{"compound": "tetragonal SnZrPb₂O₆", "space_group": "P4mm", "system": "P4mm order with 67% unlike pairs", "method": "HSE06 hybrid DFT", "remark": "doubtful: it includes the strain energy of another functional's geometry", "energy relative to the I4mm order [meV/atom]": 23.20}
{"compound": "YScInN3", "space_group": "Cmmm", "method": "DFT (PBEsol)", "remark": "doubtful: it includes the strain energy of another functional's geometry", "energy relative to the I4mm order [meV/atom]": 10.56}